DFT results

rev-vdW-DF2 predicts that interstitial hydrogen just below the iridium (111) surface (1.7 × 10¹⁴ H atoms/cm², most stable position down to a depth of 2.15 Å) has a height h of H above the top atoms of the bare surface of -1.29 angstrom, a d<sub>min</sub>(H–Ir) of 1.64 angstrom and a net charge on hydrogen (Bader partitioning) of -0.05 e.

r2SCAN+rVV10//rev-vdW-DF2 gives the reaction COOH* → CO* + OH* on Si-terminated TaSi2(10-12) (remark: not checked against measurements) a reaction energy relative to isolated adsorbed species, without coadsorbate interactions of -0.95 eV.

transition-state theory on rev-vdW-DF2//r2SCAN+rVV10 (no better than guessing on published processes) predicts that the initial uptake of bis(cyclopentadienyl)dimethylhafnium after the inhibitor (dimethylamino)trimethylsilane (100 Pa; a layer with a one-molecule gap in each cell wherever it stays) on bare W(110) as against amorphous SiO<sub>2</sub> with 4.1 × 10¹⁴ OH/cm² (precursor pressure of 10 Pa) (remark: this method missed its lab check on sticking probabilities; first steps on ideal surfaces, not a film's selectivity; one patch of a glass that a learned potential made; the slab has a lower form; this approach missed its lab check on selectivity; uptake on SiO2 is rough; uptake on W(110) may be too high) has a log10 of the uptake selectivity for W(110) over SiO<sub>2</sub> (ratio of rates) at 150 °C of 11.5 and a log10 of the uptake selectivity for W(110) over SiO<sub>2</sub> (ratio of rates) at 250 °C of 9.6.

r2SCAN+rVV10 gives the reaction Si-N + NH3 → Si-NH2 + H-N of one molecule with one Si-N bond in amorphous Si4O5N2 (at one 1.71 Å bond picked as typical, with the attacked Si bonded to 4 N, and the leaving N to 3 Si at angles of 113° and 129° to the bond, at the transition state) (remark: a learned potential made the glass; other bonds change too; the attacked bond doesn't fully break) a QTAIM charge of the attacked Si center of 3.08 e, an atoms-in-molecules (AIM) net charge of the leaving nitrogen of -2.13 e, a net atomic charge of the molecule's N from Bader analysis of -1.57 e and a net atomic charge of the transferred H from Bader analysis of 0.53 e.

rev-vdW-DF2 gives an adlayer of chd on Ru(10-11) (1.59 nm² cell, chd: 1,3-cyclohexadiene) (remark: lies above a mixture of thinner and denser layers in rev-vdW-DF2) an eΦ at an adsorbate coverage of 3.2 per nm² of 3.52 eV and a mean net charge per adsorbate from Bader analysis, coverage 3.2 per nm² of -0.51 e.

HSE06 gives an yttrium dopant on a molybdenum site in 2H-MoSe<sub>2</sub> [P6<sub>3</sub>/mmc, No. 194] (μ<sub>i</sub> = μ<sub>i</sub>(pure element) for every species) (remark: a hybrid suits this metal reservoir poorly; not checked against measurements) a midgap formation energy of -0.08 eV, a lowest-formation-energy charge state at midgap of -1 e, a formation energy in the 0 charge state with the Fermi level at the valence band maximum of 0.33 eV, a formation energy in the -1 charge state with the Fermi level at the valence band maximum of 0.63 eV, a formation energy in the -2 charge state with the Fermi level at the valence band maximum of 1.39 eV and a formation energy in the -3 charge state with the Fermi level at the valence band maximum of 2.76 eV.

HSE06 on r2SCAN geometries predicts that an O atom (neighbours Ga at 1.94 Å (which has 5 O), In at 2.08 Å (4 O), In at 2.19 Å (6 O); 3.5 Å from the defect) at an O vacancy (charge 0; the missing O was bonded to 2 In and 2 Ga; nearest metals Ga at 1.7 Å, In at 1.8 Å, In at 2.4 Å, Ga at 2.5 Å and In at 3.3 Å) in a-InGaZnO<sub>4</sub> (low density, 5.53 g/cc) (remark: such values missed their lab check; a learned potential made the glass) has a ¹⁷O QCC (C_Q) of 4.99 MHz and an EFG asymmetry parameter η of 0.47.

HSE06-D3(BJ)//r2SCAN+rVV10 predicts that the reaction GeH4(g) + H* → GeH3* + H2(g) (exchange with a surface group; the molecule's Ge atom gives one of its own H atoms to the leaving group, and takes the surface's) at a surface Si atom on H-covered Si(111) (surface cell area 1.15 nm²) (remark: not checked against measurements) has an energy of adsorption before reaction, with negative values for bound states of -0.22 eV, an energy of reaction between isolated reactants and isolated products of -0.44 eV, a pre-desorption reaction energy, from separated reactants to adsorbed products of -0.48 eV and an energy needed to release the adsorbed product into the gas phase of 0.05 eV.

RPA@PBEsol//r2SCAN+rVV10 predicts that SiMe3(NMe2) adsorbed on bare β-Si3N4(0001) (intact molecule, surface coverage 0.67 nm^-2) (remark: not checked against measurements; the surface is metastable, as it has a lower form; at best metastable, as a reacted form is lower in r2SCAN+rVV10) has an electronic adsorption energy ΔE<sub>ads</sub>, exothermic negative of -2.22 eV.

rev-vdW-DF2 gives MoO<sub>2</sub>Br<sub>2</sub> on H-precovered Mo(110) (5.3 H/nm²) (1.12 nm² surface supercell) (remark: this method missed its lab check on clean surfaces; it may split as it lands) an adsorbate binding energy (negative = attractive) of -5.34 eV and a ΔE<sub>ads</sub> relative to the clean surface (positive = weaker adsorption) of 0.10 eV.

B3LYP-D4/C-PCM with no outer waters predicts that aqueous-phase [Co(C<sub>2</sub>H<sub>2</sub>O<sub>2</sub>S)(H<sub>2</sub>O)<sub>4</sub>] (octahedral, quartet, ligand bound by 1 carboxyl O and 1 thiol S; ligand, in any protonation state: thioglycolate) has a maximum harmonic frequency ω<sub>max</sub> of 3832 cm^-1.

r2SCAN-D4//ωB97X-D3(BJ) gives the gas-phase dissociative ionization e⁻ + MoOCl(OEt) → MoO(OEt) + Cl⁺ + 2 e⁻ (remark: not checked against measurements) a thermodynamic threshold energy at 0 K of 17.40 eV.